First-principles data

crystal; space group; functional; result
hexagonal Ho6MnBi2; P-62m; r²SCAN+rVV10; "number of 6p electrons per bismuth atom in filled states 3.8; barycentre of the filled part of the Bi 6p band referenced to the Fermi energy -3.24 eV"
LaYC; P3m1; r²SCAN+rVV10; "number of 5d electrons per lanthanum atom in filled states 2.2; number of 4f electrons per lanthanum atom in filled states 0.2; barycentre of the filled part of the La 4f band referenced to the Fermi energy -1.80 eV; number of 4d electrons per yttrium atom in filled states 1.8; number of 2p electrons per carbon atom in filled states 3.2; barycentre of the filled part of the C 2p band referenced to the Fermi energy -2.10 eV"
tetragonal HfPd4In3; I4/mmm; r2SCAN meta-GGA; "number of 5p electrons per indium atom in filled states 2.2; barycentre of the filled part of the In 5p band referenced to the Fermi energy -3.66 eV"
orthorhombic NbMnB; Pmma; r2SCAN meta-GGA; "number of 4d electrons per niobium atom in filled states 4.2; barycentre of the filled part of the Nb 4d band referenced to the Fermi energy -2.95 eV; number of 3d electrons per manganese atom in filled states 5.7; barycentre of the filled part of the Mn 3d band referenced to the Fermi energy -2.36 eV; number of 2p electrons per boron atom in filled states 2.6; barycentre of the filled part of the B 2p band referenced to the Fermi energy -3.71 eV"
monoclinic zinc selenite (ZnSeO3); C2/m; r²SCAN+rVV10; "number of 3d electrons per zinc atom in filled states 9.9; zinc 3d band centre (filled states only, valence band top at zero) -4.80 eV; number of 4p electrons per selenium atom in filled states 2.1; selenium 4p band centre (filled states only, valence band top at zero) -5.33 eV; number of 2p electrons per oxygen atom in filled states 5.0; oxygen 2p band centre (filled states only, valence band top at zero) -3.41 eV"
monoclinic MgZn2Ti3O8; C2/m; r²SCAN+U; "number of 3d electrons per zinc atom in filled states 9.9; zinc 3d band centre (filled states only, valence band top at zero) -6.80 eV; number of 3d electrons per titanium atom in filled states 2.1; titanium 3d band centre (filled states only, valence band top at zero) -4.28 eV; number of 2p electrons per oxygen atom in filled states 5.2; oxygen 2p band centre (filled states only, valence band top at zero) -5.09 eV"
C7H14AgF3O3S4Si; P21; r²SCAN+rVV10; "number of 2p electrons per fluorine atom in filled states 5.1; fluorine 2p band centre (filled states only, valence band top at zero) -7.20 eV"
YPdZnGa2; I-4m2; r2SCAN meta-GGA; "number of 4s electrons per gallium atom in filled states 1.2; barycentre of the filled part of the Ga 4s band referenced to the Fermi energy -6.99 eV; number of 4p electrons per gallium atom in filled states 2.6; barycentre of the filled part of the Ga 4p band referenced to the Fermi energy -2.83 eV"
AlVO3; P21/m; r²SCAN+U; "number of 3p electrons per aluminum atom in filled states 0.7; aluminum 3p band centre (filled states only, valence band top at zero) -5.16 eV; number of 3d electrons per vanadium atom in filled states 3.1; vanadium 3d band centre (filled states only, valence band top at zero) -2.25 eV; number of 2p electrons per oxygen atom in filled states 5.1; oxygen 2p band centre (filled states only, valence band top at zero) -4.21 eV"
monoclinic Ti2(PO4)2(SeO4); Cc; r2SCAN meta-GGA; "number of 3d electrons per titanium atom in filled states 1.9; titanium 3d band centre (filled states only, valence band top at zero) -3.89 eV; number of 3p electrons per phosphorus atom in filled states 1.0; phosphorus 3p band centre (filled states only, valence band top at zero) -5.03 eV; number of 4p electrons per selenium atom in filled states 1.3; selenium 4p band centre (filled states only, valence band top at zero) -6.25 eV"
Sr4Ag9In13; P-6m2; r2SCAN meta-GGA; "number of 4d electrons per silver atom in filled states 9.8; barycentre of the filled part of the Ag 4d band referenced to the Fermi energy -5.24 eV; number of 5s electrons per indium atom in filled states 1.3; barycentre of the filled part of the In 5s band referenced to the Fermi energy -5.40 eV; number of 5p electrons per indium atom in filled states 2.4; barycentre of the filled part of the In 5p band referenced to the Fermi energy -2.73 eV"
hexagonal ZrTaGaC; P-6m2; r2SCAN meta-GGA; "number of 4p electrons per gallium atom in filled states 2.2; barycentre of the filled part of the Ga 4p band referenced to the Fermi energy -2.79 eV; number of 2p electrons per carbon atom in filled states 3.2; barycentre of the filled part of the C 2p band referenced to the Fermi energy -4.35 eV"
C15H14FNO2; C2; r²SCAN+rVV10; "number of 2p electrons per carbon atom in filled states 2.8; carbon 2p band centre (filled states only, valence band top at zero) -5.42 eV; number of 1s electrons per hydrogen atom in filled states 0.7; hydrogen 1s band centre (filled states only, valence band top at zero) -6.15 eV; number of 2p electrons per oxygen atom in filled states 4.4; oxygen 2p band centre (filled states only, valence band top at zero) -5.01 eV"
orthorhombic Sc6MgNi5; Cmmm; r2SCAN meta-GGA; "number of 3d electrons per scandium atom in filled states 2.0; barycentre of the filled part of the Sc 3d band referenced to the Fermi energy -1.99 eV; number of 3d electrons per nickel atom in filled states 8.9; barycentre of the filled part of the Ni 3d band referenced to the Fermi energy -2.06 eV"
rhombohedral La4PdAgAu2; R-3m; r2SCAN meta-GGA; "number of 4d electrons per silver atom in filled states 9.7; barycentre of the filled part of the Ag 4d band referenced to the Fermi energy -5.01 eV; number of 5d electrons per gold atom in filled states 9.5; barycentre of the filled part of the Au 5d band referenced to the Fermi energy -4.89 eV"
monoclinic YAg(CO3)2; C2/c; r2SCAN meta-GGA; "number of 2p electrons per oxygen atom in filled states 4.7; oxygen 2p band centre (filled states only, valence band top at zero) -3.84 eV"
ScZr2Ni2; C2/m; r2SCAN meta-GGA; "number of 3d electrons per scandium atom in filled states 1.8; barycentre of the filled part of the Sc 3d band referenced to the Fermi energy -1.47 eV; number of 4d electrons per zirconium atom in filled states 3.2; barycentre of the filled part of the Zr 4d band referenced to the Fermi energy -1.97 eV; number of 3d electrons per nickel atom in filled states 8.8; barycentre of the filled part of the Ni 3d band referenced to the Fermi energy -2.40 eV"
rhombohedral K2GeTeO6; R3; r2SCAN meta-GGA; "number of 3p electrons per potassium atom in filled states 6.0; potassium 3p band centre (filled states only, valence band top at zero) -11.12 eV; number of 4s electrons per germanium atom in filled states 0.6; germanium 4s band centre (filled states only, valence band top at zero) -6.84 eV; number of 4p electrons per germanium atom in filled states 1.0; germanium 4p band centre (filled states only, valence band top at zero) -3.75 eV"
monoclinic Zr2ZnAs; P2_1/m; r2SCAN meta-GGA; "number of 4d electrons per zirconium atom in filled states 3.4; barycentre of the filled part of the Zr 4d band referenced to the Fermi energy -1.94 eV; number of 3d electrons per zinc atom in filled states 9.9; barycentre of the filled part of the Zn 3d band referenced to the Fermi energy -7.58 eV; number of 4s electrons per arsenic atom in filled states 1.5; barycentre of the filled part of the As 4s band referenced to the Fermi energy -12.22 eV"
monoclinic Ba2AsTe5; Cm; r²SCAN+rVV10; "number of 5p electrons per barium atom in filled states 6.0; barycentre of the filled part of the Ba 5p band referenced to the Fermi energy -13.80 eV; number of 4s electrons per arsenic atom in filled states 1.9; barycentre of the filled part of the As 4s band referenced to the Fermi energy -11.18 eV; number of 4p electrons per arsenic atom in filled states 3.2; barycentre of the filled part of the As 4p band referenced to the Fermi energy -3.97 eV"
monoclinic Hf2Mn3Si4; P2_1/c; r2SCAN meta-GGA; "number of 5d electrons per hafnium atom in filled states 3.4; barycentre of the filled part of the Hf 5d band referenced to the Fermi energy -2.91 eV; number of 3d electrons per manganese atom in filled states 5.9; barycentre of the filled part of the Mn 3d band referenced to the Fermi energy -2.52 eV; number of 3p electrons per silicon atom in filled states 3.0; barycentre of the filled part of the Si 3p band referenced to the Fermi energy -3.96 eV"
monoclinic Ba20Ru11IrO48; Pm; r2SCAN meta-GGA; "number of 2p electrons per oxygen atom in filled states 5.0; oxygen 2p band centre (filled states only, valence band top at zero) -3.62 eV"
monoclinic C12H12Br2N4O3; P2_1; r²SCAN+rVV10; "number of 2p electrons per carbon atom in filled states 2.5; carbon 2p band centre (filled states only, valence band top at zero) -5.52 eV; number of 1s electrons per hydrogen atom in filled states 0.6; hydrogen 1s band centre (filled states only, valence band top at zero) -5.95 eV; number of 2p electrons per oxygen atom in filled states 4.7; oxygen 2p band centre (filled states only, valence band top at zero) -3.41 eV"
orthorhombic La6In5Al; Immm; r2SCAN meta-GGA; "number of 5p electrons per indium atom in filled states 1.9; barycentre of the filled part of the In 5p band referenced to the Fermi energy -1.49 eV; number of 3p electrons per aluminum atom in filled states 1.9; barycentre of the filled part of the Al 3p band referenced to the Fermi energy -1.39 eV"